gas-phase dissociative electron attachment e⁻ + c-C4H2F6 → C4HF6⁻ (SMILES FC1(F)[CH]C(F)(F)C1(F)F) + H, parent molecule: 1,1,2,2,3,3-hexafluorocyclobutane by ωB97M-V//ωB97X-D3(BJ) (remark: not checked against measurements) → thermochemical reaction threshold ΔE(0 K) 1.29 eV
wurtzite-type Al₀.₇₅Sc₀.₂₅N with gallium substituted on 16.7% of the cation sites, (0001) film, in-plane biaxial strain -2%, a single quasi-random Al₂₈Sc₁₂Ga₈N₄₈ configuration, best (lowest) unconstrained path found for reversing P in 48 f.u. by DFT-r2SCAN (remark: not checked against measurements) → ΔE_sw (switching barrier) 85.3 meV per formula unit
an isolated pair of neutral As and Tl atoms, lowest electronic state found, relative to the separate atoms by scalar-relativistic LDA (remark: not checked against measurements) → pair interaction energy at an interatomic distance of 0.35 Å 9176.8 eV, pair interaction energy at an interatomic distance of 0.4 Å 6328.2 eV, pair interaction energy at an interatomic distance of 0.45 Å 4471.1 eV, pair interaction energy at an interatomic distance of 0.5 Å 3187.1 eV, pair interaction energy at an interatomic distance of 0.6 Å 1688.7 eV, pair interaction energy at an interatomic distance of 0.7 Å 967.1 eV
gas-phase reaction Ga(NEtMe)3 → Ga(NHMe)(NEtMe)2 + C2H4 by transition-state theory on ωB97M-V//PBE0-D3(BJ) (remark: not checked against measurements) → log10[k∞(200 °C)/s⁻¹] -16.8, log10[k∞(300 °C)/s⁻¹] -11.5, log10[k∞(400 °C)/s⁻¹] -7.8